{"compound": "Na4Ga4SSe7", "space_group": "P3m1", "method": "PBE+D3(BJ)", "ΔHf [eV per atom]": -0.16}
{"compound": "tetragonal PbTl4Te3", "space_group": "I4/mcm", "method": "PET-OMAD-S (machine-learned potential)", "ΔHf [eV per atom]": -0.29}
{"compound": "trigonal Sn3SSe5", "space_group": "P3m1", "method": "r²SCAN+rVV10", "remark": "doubtful: it includes the strain energy of another functional's geometry", "ΔHf [eV per atom]": -0.47}
{"compound": "rhombohedral HfSi6C7", "space_group": "R3m", "method": "r²SCAN+rVV10", "ΔHf [eV per atom]": -0.26}